{"formula": "HfZrTiN3", "sg": "C2/m, no. 12", "case": "ε_biax = +1% in the (001) plane, all other strains zero", "xc": "r2SCAN", "average distance from each atom to its closest neighbor [angstrom]": 2.203, "shortest bond length from Zr to its first coordination sphere [angstrom]": 2.254, "distance from zirconium to the furthest atom in its first coordination sphere [angstrom]": 2.305}
{"formula": "YAl2GaN4", "sg": "Cmmm, no. 65", "case": "ε_biax = +4.5% in the (010) plane, all other strains zero", "xc": "PBE", "average distance from each atom to its closest neighbor [angstrom]": 2.133, "shortest bond length from N to its first coordination sphere [angstrom]": 2.035, "distance from nitrogen to the furthest atom in its first coordination sphere [angstrom]": 2.357}
{"formula": "Al3Cu5", "sg": "P2/m, no. 10", "case": "keeping the Ni3Cu5 lattice", "xc": "PBE", "average distance from each atom to its closest neighbor [angstrom]": 2.478, "⟨d⟩ from the Al site to its 12 NNs [angstrom]": 2.534}
{"formula": "ordered In0.5Ga0.25Al0.25Sb0.25As0.75", "sg": "Cm, no. 8", "case": "[100] axis strained by -4.5%, remaining dimensions unchanged", "xc": "PBEsol", "average distance from each atom to its closest neighbor [angstrom]": 2.504, "shortest bond length from Al to its first coordination sphere [angstrom]": 2.406, "distance from aluminum to the furthest atom in its first coordination sphere [angstrom]": 2.513}
{"formula": "NaAsSSe", "sg": "R3m, no. 160", "case": "keeping the NaSbSSe lattice", "xc": "PBE", "average distance from each atom to its closest neighbor [angstrom]": 2.801, "⟨d⟩ from the As site to its 6 NNs [angstrom]": 2.753}
{"formula": "ZnTe", "sg": "F-43m", "case": "-4.5% uniaxial strain along [110], other dimensions held", "xc": "PBE", "average distance from each atom to its closest neighbor [angstrom]": 2.626, "shortest bond length from Te to its first coordination sphere [angstrom]": 2.626, "distance from tellurium to the furthest atom in its first coordination sphere [angstrom]": 2.647}
{"formula": "MoO3", "case": "sheet, +0.75% biaxial strain in its plane", "xc": "PBEsol", "average distance from each atom to its closest neighbor [angstrom]": 1.762, "separation of the outermost nuclei along the surface normal [angstrom]": 6.225, "shortest bond length from O to its first coordination sphere [angstrom]": 1.672, "distance from oxygen to the furthest atom in its first coordination sphere [angstrom]": 1.940}
{"formula": "Ga5AlN6", "sg": "Cm, no. 8", "case": "ε_biax = -3.6% in the (001) plane, all other strains zero", "xc": "PBEsol", "average distance from each atom to its closest neighbor [angstrom]": 1.881, "shortest bond length from Al to its first coordination sphere [angstrom]": 1.853, "distance from aluminum to the furthest atom in its first coordination sphere [angstrom]": 1.858}